DFT results

WC predicts that Mo2WN in P63/mmc has a density of states within about 0.2 eV of the Fermi level of 0.687 states/eV per atom.
r2SCAN predicts that CdSnS in P3m1 has a density of states within about 0.2 eV of the Fermi level of 0.315 states/eV per atom and a mean Fermi velocity of 7.378 10⁵ m/s.
WC predicts that Cr2Rh3 in I4/mmm has a density of states within about 0.2 eV of the Fermi level of 0.957 states/eV per atom.
rMS-RPBEl gives CoNi3GeSi3 in R3 (+3% biaxial strain in the (0001) plane) a density of states within about 0.2 eV of the Fermi level of 0.340 states/eV per atom.
rev-vdW-DF2 predicts that ordered Zr0.5Ti0.5Te2 in P2/m (+1% uniaxial strain along [001]) has a density of states within about 0.2 eV of the Fermi level of 0.369 states/eV per atom, an energy relative to the unstrained cell of 0.600 meV/atom and a uniaxial stress, positive in tension of 0.721 GPa.
PBEsol gives PdIn in Pm-3m a density of states within about 0.2 eV of the Fermi level of 0.342 states/eV per atom and a mean Fermi velocity of 10.14 10⁵ m/s.
LDA predicts that ZrIr2Co in P4/mmm (-3.6% biaxial strain in the (100) plane, other dimensions held) (remark: doubtful: the average over energy may be far from the value at the Fermi level itself, and can even change the other way) has a density of states within about 0.2 eV of the Fermi level of 0.839 states/eV per atom.
HSE06 gives Pt4NiAl2Co3 in Amm2 a density of states within about 0.2 eV of the Fermi level of 0.202 states/eV per atom, a spin polarisation near the Fermi level of -6.60 % and a largest spin moment on one atom of 2.308 μB.
HSE06 gives ordered TaW0.8Mo0.2 in P4/mmm (-1.5% uniaxial strain along [110]) a density of states within about 0.2 eV of the Fermi level of 0.591 states/eV per atom, an energy relative to the unstrained cell of 1.768 meV/atom and a uniaxial stress, positive in tension of -2.063 GPa.
LDA predicts that TiPd2NiGe2 in P-4m2 has a density of states within about 0.2 eV of the Fermi level of 1.109 states/eV per atom.
optB88-vdW gives YLu2Au3 in P4/mmm a density of states within about 0.2 eV of the Fermi level of 0.493 states/eV per atom.
MGGAC predicts that CoPd2PtS6 in R-3 (on the lattice of CoPd2PtSe6) has a density of states within about 0.2 eV of the Fermi level of 0.558 states/eV per atom.